First-principles data

Calculations on monoclinic Sr6Bi2AsSe (space group #14) with r²SCAN+rVV10 yield a 6s orbital population per Bi atom (occupied states) of 1.8, a Bi 6s-band center vs. E_F (occupied states) of -10.76 eV, a 6p orbital population per Bi atom (occupied states) of 4.9, a Bi 6p-band center vs. E_F (occupied states) of -2.15 eV, a 4s orbital population per As atom (occupied states) of 1.8 and an As 4s-band center vs. E_F (occupied states) of -10.38 eV. With r2SCAN, we obtain for orthorhombic GdYRh2Ga (space group #44) a 5d orbital population per Gd atom (occupied states) of 2.0, a Gd 5d-band center vs. E_F (occupied states) of -2.46 eV, a 4f orbital population per Gd atom (occupied states) of 7.1, a Gd 4f-band center vs. E_F (occupied states) of -5.19 eV, a 4d orbital population per Y atom (occupied states) of 1.9 and an Y 4d-band center vs. E_F (occupied states) of -2.42 eV. With r2SCAN, we obtain for monoclinic Ce6PuMg2 (space group #12) a 5f orbital population per Pu atom (occupied states) of 6.1 and a Pu 5f-band center vs. E_F (occupied states) of -1.03 eV. Calculations on monoclinic CuAg2In4 (space group #12) with r2SCAN yield a 5p orbital population per In atom (occupied states) of 2.1 and an In 5p-band center vs. E_F (occupied states) of -3.29 eV. With r²SCAN+rVV10, we obtain for trigonal Ge2As2Se5 (space group #164) a 4s orbital population per Ge atom (occupied states) of 1.9, a VBM-referenced center of mass of the occupied Ge 4s partial DOS of -7.05 eV, a 4p orbital population per Ge atom (occupied states) of 2.0, a 4s orbital population per As atom (occupied states) of 1.9, a VBM-referenced center of mass of the occupied As 4s partial DOS of -10.67 eV and a 4p orbital population per As atom (occupied states) of 2.7. Calculations on orthorhombic TaNiCu2 (space group #59) with r2SCAN yield a 5d orbital population per Ta atom (occupied states) of 4.2, a Ta 5d-band center vs. E_F (occupied states) of -3.07 eV, a 3d orbital population per Ni atom (occupied states) of 8.8, a Ni 3d-band center vs. E_F (occupied states) of -2.37 eV, a 3d orbital population per Cu atom (occupied states) of 9.6 and a Cu 3d-band center vs. E_F (occupied states) of -3.64 eV. With r2SCAN, we obtain for orthorhombic CeSi3N5 (space group #19) a 5d orbital population per Ce atom (occupied states) of 1.2, a VBM-referenced center of mass of the occupied Ce 5d partial DOS of -4.05 eV, a 4f orbital population per Ce atom (occupied states) of 1.2, a VBM-referenced center of mass of the occupied Ce 4f partial DOS of -0.30 eV, a 3p orbital population per Si atom (occupied states) of 1.1 and a VBM-referenced center of mass of the occupied Si 3p partial DOS of -6.60 eV. With r²SCAN+rVV10, we obtain for NH4In(C2O4)2·2H2O (space group P6222) a 2p orbital population per N atom (occupied states) of 4.2, a VBM-referenced center of mass of the occupied N 2p partial DOS of -6.31 eV, a 1s orbital population per H atom (occupied states) of 0.4, a VBM-referenced center of mass of the occupied H 1s partial DOS of -6.43 eV, a 5s orbital population per In atom (occupied states) of 0.6 and a VBM-referenced center of mass of the occupied In 5s partial DOS of -6.10 eV. With r²SCAN+rVV10, we obtain for trigonal RbNaPbCl6 (space group #149) a 4p orbital population per Rb atom (occupied states) of 6.0, a VBM-referenced center of mass of the occupied Rb 4p partial DOS of -8.07 eV, a 6s orbital population per Pb atom (occupied states) of 1.3, a VBM-referenced center of mass of the occupied Pb 6s partial DOS of -7.37 eV, a 6p orbital population per Pb atom (occupied states) of 1.6 and a 3p orbital population per Cl atom (occupied states) of 5.5. With r²SCAN+rVV10, we obtain for BaCuBiAs (space group P4/nmm) a 5p orbital population per Ba atom (occupied states) of 6.0, a Ba 5p-band center vs. E_F (occupied states) of -13.44 eV, a 3d orbital population per Cu atom (occupied states) of 9.7, a Cu 3d-band center vs. E_F (occupied states) of -2.91 eV, a 6s orbital population per Bi atom (occupied states) of 1.8 and a Bi 6s-band center vs. E_F (occupied states) of -10.62 eV. Calculations on monoclinic BaPb2Sn3Te6 (space group #12) with r²SCAN+rVV10 yield a 5p orbital population per Ba atom (occupied states) of 6.0, a VBM-referenced center of mass of the occupied Ba 5p partial DOS of -13.41 eV, a 6s orbital population per Pb atom (occupied states) of 1.9, a VBM-referenced center of mass of the occupied Pb 6s partial DOS of -7.84 eV, a 6p orbital population per Pb atom (occupied states) of 1.8 and a 5s orbital population per Sn atom (occupied states) of 1.9. Calculations on monoclinic C14H19NO3 (space group #9) with r²SCAN+rVV10 yield a 2p orbital population per C atom (occupied states) of 2.8, a VBM-referenced center of mass of the occupied C 2p partial DOS of -5.02 eV, a 1s orbital population per H atom (occupied states) of 0.7, a VBM-referenced center of mass of the occupied H 1s partial DOS of -5.43 eV, a 2p orbital population per O atom (occupied states) of 4.5 and a VBM-referenced center of mass of the occupied O 2p partial DOS of -4.26 eV. With r2SCAN, we obtain for hexagonal Ti3Pt2In3 (space group #189) a 3d orbital population per Ti atom (occupied states) of 2.9, a Ti 3d-band center vs. E_F (occupied states) of -2.07 eV, a 5d orbital population per Pt atom (occupied states) of 8.9, a Pt 5d-band center vs. E_F (occupied states) of -4.17 eV, a 5s orbital population per In atom (occupied states) of 1.1 and an In 5s-band center vs. E_F (occupied states) of -6.27 eV. With r2SCAN, we obtain for orthorhombic K2Cr3As3 (space group #38) a 3p orbital population per K atom (occupied states) of 6.0, a K 3p-band center vs. E_F (occupied states) of -15.01 eV, a 3d orbital population per Cr atom (occupied states) of 5.0, a Cr 3d-band center vs. E_F (occupied states) of -2.08 eV, a 4s orbital population per As atom (occupied states) of 1.7 and an As 4s-band center vs. E_F (occupied states) of -10.76 eV. With r2SCAN, we obtain for tetragonal La2MgCSb (space group #123) a 5d orbital population per La atom (occupied states) of 2.1, a 4f orbital population per La atom (occupied states) of 0.2, a La 4f-band center vs. E_F (occupied states) of -1.77 eV, a 2p orbital population per C atom (occupied states) of 3.5, a C 2p-band center vs. E_F (occupied states) of -2.27 eV and a 5s orbital population per Sb atom (occupied states) of 1.5. With r²SCAN+U, we obtain for SrMgV(PO4)2 (space group P-1) a 3d orbital population per V atom (occupied states) of 3.5, a VBM-referenced center of mass of the occupied V 3d partial DOS of -0.88 eV, a 3p orbital population per P atom (occupied states) of 1.0, a VBM-referenced center of mass of the occupied P 3p partial DOS of -7.87 eV, a 2p orbital population per O atom (occupied states) of 5.1 and a VBM-referenced center of mass of the occupied O 2p partial DOS of -5.60 eV. With r²SCAN+rVV10, we obtain for monoclinic Tl2ScPuS4 (space group #10) a 6s orbital population per Tl atom (occupied states) of 1.9, a VBM-referenced center of mass of the occupied Tl 6s partial DOS of -5.06 eV, a 6p orbital population per Tl atom (occupied states) of 0.9, a 3d orbital population per Sc atom (occupied states) of 1.6, a 6d orbital population per Pu atom (occupied states) of 2.1 and a 5f orbital population per Pu atom (occupied states) of 5.3. Calculations on tetragonal Ta4NiGa (space group #124) with r2SCAN yield a 5d orbital population per Ta atom (occupied states) of 4.0, a Ta 5d-band center vs. E_F (occupied states) of -2.21 eV, a 3d orbital population per Ni atom (occupied states) of 8.7, a Ni 3d-band center vs. E_F (occupied states) of -3.02 eV, a 4s orbital population per Ga atom (occupied states) of 1.0 and a Ga 4s-band center vs. E_F (occupied states) of -7.57 eV. With r²SCAN+U, we obtain for beta-NiUO4 a 3d orbital population per Ni atom (occupied states) of 8.1, a VBM-referenced center of mass of the occupied Ni 3d partial DOS of -2.84 eV, a 6d orbital population per U atom (occupied states) of 1.6, a VBM-referenced center of mass of the occupied U 6d partial DOS of -3.78 eV, a 5f orbital population per U atom (occupied states) of 2.4 and a VBM-referenced center of mass of the occupied U 5f partial DOS of -2.10 eV. Calculations on monoclinic YFeSi2 (space group #11) with r2SCAN yield a 4d orbital population per Y atom (occupied states) of 2.3, an Y 4d-band center vs. E_F (occupied states) of -2.78 eV, a 3d orbital population per Fe atom (occupied states) of 7.1, a Fe 3d-band center vs. E_F (occupied states) of -1.80 eV, a 3p orbital population per Si atom (occupied states) of 2.9 and a Si 3p-band center vs. E_F (occupied states) of -3.64 eV. Calculations on Cu2Sn3 (space group P63/mmc) with r2SCAN yield a 3d orbital population per Cu atom (occupied states) of 9.7, a Cu 3d-band center vs. E_F (occupied states) of -3.60 eV, a 5s orbital population per Sn atom (occupied states) of 1.6, a Sn 5s-band center vs. E_F (occupied states) of -7.16 eV, a 5p orbital population per Sn atom (occupied states) of 2.7 and a Sn 5p-band center vs. E_F (occupied states) of -3.54 eV. Calculations on monoclinic Rb3AuHCl (space group #11) with r²SCAN+rVV10 yield a 3p orbital population per Cl atom (occupied states) of 5.8 and a VBM-referenced center of mass of the occupied Cl 3p partial DOS of -2.68 eV. With r2SCAN, we obtain for monoclinic LaScW2C3 (space group #8) a 5d orbital population per La atom (occupied states) of 2.2, a 4f orbital population per La atom (occupied states) of 0.2, a La 4f-band center vs. E_F (occupied states) of -2.19 eV, a 3d orbital population per Sc atom (occupied states) of 1.7, a Sc 3d-band center vs. E_F (occupied states) of -2.47 eV and a 5d orbital population per W atom (occupied states) of 4.7. With r2SCAN, we obtain for orthorhombic perovskite PbRuO3 (space group #62) a 6s orbital population per Pb atom (occupied states) of 1.9, a Pb 6s-band center vs. E_F (occupied states) of -6.73 eV, a 6p orbital population per Pb atom (occupied states) of 0.8, a Pb 6p-band center vs. E_F (occupied states) of -4.87 eV, a 4d orbital population per Ru atom (occupied states) of 6.0 and a Ru 4d-band center vs. E_F (occupied states) of -3.89 eV.